Calculations on the reaction Ge2H6(g) → GeH3* + GeH3* (dissociative adsorption; the two halves go to facing atoms of two dimer rows) at whichever two nearby dimer atoms give the lowest path (bare Si and bare Si) on clean Si(001)-2×1 at an in-plane strain of +1.5% (surface cell area 2.44 nm²) with transition-state theory on r2SCAN+rVV10 (remark: this method missed its lab check on barriers; a barrierless path may exist; a spin crossing wasn't calculated; the path was followed in a higher electronic state) yield a lg(r/s⁻¹) per free surface site, gas → TS, 1 Torr, 400 °C of 2.1, a lg(r/s⁻¹) per free surface site, gas → TS, 1 Torr, 600 °C of 2.2, a lg(r/s⁻¹) per free surface site, gas → TS, 1 Torr, 800 °C of 2.3, a lg(r/s⁻¹) per free surface site, gas → TS, 1 Torr, 1000 °C of 2.4, a log10 of the surface reaction rate constant in s⁻¹, starting from the adsorbed state, at 400 °C of 9.2 and a log10 of the surface reaction rate constant in s⁻¹, starting from the adsorbed state, at 600 °C of 10.0.

With transition-state theory on rev-vdW-DF2//r2SCAN+rVV10, we obtain for the etch step (*O)3Si(OCH3) + HCl(g) → (*O)2SiCl(OCH3) + *OH (HCl breaking the Si-O back bond) on α-cristobalite SiO2(101) with 4.9 single silanols per nm² (1.63 nm² cell) (remark: r2SCAN+rVV10 missed its lab check on barriers) a common logarithm of the rate in s⁻¹ per empty site for crossing the barrier from the gas at 1 Torr and 25 °C of -18.2, a common logarithm of the rate in s⁻¹ per empty site for crossing the barrier from the gas at 1 Torr and 250 °C of -9.4, a common logarithm of the rate in s⁻¹ per empty site for crossing the barrier from the gas at 1 Torr and 600 °C of -4.6, a log10 k (k in s⁻¹, reaction from the adsorbed state, 25 °C) of -15.2, a log10 k (k in s⁻¹, reaction from the adsorbed state, 250 °C) of -3.2 and a log10 k (k in s⁻¹, reaction from the adsorbed state, 600 °C) of 3.1.